compound	case	theory	remark	result
SrZrO₃ (perovskite, 8 f.u.) with Ta-for-Zr substitution (×2) and Sr vacancy (×1)	lowest arrangement found, stress-free, space group P1, pseudocubic axes a ≤ b ≤ c	r2SCAN+rVV10	not checked against measurements; includes local shifts around the defects	average polar displacement of Zr along a 0.001 Å; b component of the average Zr polar displacement 0.008 Å; mean Zr polar displacement along the c axis 0.021 Å
BaZrO₃ (perovskite, 8 f.u.) with In-for-Zr substitution (×2) and O vacancy (×1)	lowest arrangement found, stress-free, space group Pmm2, pseudocubic axes a ≤ b ≤ c	r2SCAN+rVV10	not checked against measurements; its symmetry isn't settled; includes local shifts around the defects	average polar displacement of Zr along a 0.010 Å; b component of the average Zr polar displacement 0.000 Å; mean Zr polar displacement along the c axis 0.000 Å
perovskite-type SrZrO₃ in which tantalum replaces 1 of the zirconium atoms and nitrogen replaces 1 of the oxygen atoms in 8 formula units	lowest arrangement found, stress-free, space group P1, pseudocubic axes a ≤ b ≤ c	DFT-PBEsol	not checked against measurements; includes local shifts around the defects	average polar displacement of Zr along a 0.003 Å; b component of the average Zr polar displacement 0.002 Å; mean Zr polar displacement along the c axis 0.011 Å
perovskite BaZrO₃ containing 1 Ba vacancy and 2 interstitial H per 8 formula units	lowest arrangement found, stress-free, space group Pmm2, pseudocubic axes a ≤ b ≤ c	DFT (LDA)	not checked against measurements; includes local shifts around the defects	average polar displacement of Zr along a 0.000 Å; b component of the average Zr polar displacement 0.062 Å; mean Zr polar displacement along the c axis 0.000 Å; P_ion (formal charges) 8.4 μC cm⁻²
perovskite-type BaZrO₃ in which zinc replaces 1 of the zirconium atoms and lanthanum replaces 2 of the barium atoms in 8 formula units	lowest arrangement found, stress-free, space group P1, pseudocubic axes a ≤ b ≤ c	DFT-PBEsol	not checked against measurements; includes local shifts around the defects	average polar displacement of Zr along a 0.010 Å; b component of the average Zr polar displacement 0.013 Å; mean Zr polar displacement along the c axis 0.030 Å
perovskite-type SrZrO₃ in which sodium replaces 1 of the strontium atoms and fluorine replaces 1 of the oxygen atoms in 8 formula units	lowest arrangement found, stress-free, space group Pm, pseudocubic axes a ≤ b ≤ c	r2SCAN+rVV10	not checked against measurements; includes local shifts around the defects	average polar displacement of Zr along a 0.025 Å; b component of the average Zr polar displacement 0.010 Å; mean Zr polar displacement along the c axis 0.000 Å